Simulation summary

(010)-oriented TlNi<sub>3</sub>O<sub>6</sub> surface (C2/m, monoclinic), 4.2 Å film by PBEsol -> surface energy 1.12 J m⁻²
(010)-oriented Nb<sub>2</sub>RhAu<sub>2</sub> surface (Immm, orthorhombic), 8.0 Å film by HSE06 (remark: doubtful: it includes the strain energy of another functional's geometry) -> surface energy 2.17 J m⁻²